a Si dangling bond (backed by one Ge, one O and one Si) with added F near the interface of SiO2 on Si0.5Ge0.5(001) strained to Si, 0.7 Å into the Si0.5Ge0.5 from interface 2 by DFT-HSE06 (remark: one site in one model; shallow levels aren't counted; a lower structure may be missing) -> charge state with the lowest formation energy at every Fermi level in the Si0.5Ge0.5 gap 0.00 e